Computed values

hydroxylated monoclinic HfO2(001), with 7.6 bridging OH per nm², surface O atom (bonded to H and 2 Hf, and to Hf of the adsorbate; 0.2 Å above the adsorbate-free surface's top heavy atom) beside the adsorbed product of the step O-Hf(NMe2)3* + H2O → O-Hf(NMe2)2(OH)* + HNMe2 (earlier: Hf(NMe2)4 binds at O-H and loses NMe2 as HNMe2), coverage 0.95 per nm² | r2SCAN on r2SCAN+rVV10 geometries (remark: the product may have lower forms) | Bader charge on O in the ground state: -1.36 e | Q_Bader of O (final state, incl. core-hole charge): -1.02 e